DFT results

| Compound | Space group | System | Theory | Lowest optical phonon frequency at Γ (imaginary shown as negative) [cm⁻¹] |
|---|---|---|---|---|
| Sr2TiBiSe6 | P4/mmm, tetragonal | - | SevenNet-l3i5 (machine-learned potential) | -145.3 |
| MgAl3 | Cmmm, orthorhombic | -3% biaxial strain in the (001) plane | MACE-MPA-0 (machine-learned potential) | 104.1 |
| ordered In0.25Al0.75Sb | R3m, rhombohedral | - | LDA | 32.62 |
| TiRe | Cmmm, orthorhombic | - | PET-MAD-S 1.6 (machine-learned potential) | 200.7 |